Computed values

## AgBiTe₂ (R3̄m), started as R-3m
LDA results
remark: doubtful: it includes the strain energy of another functional's geometry
ΔE (vs. R3m phase): -202.1 meV atom⁻¹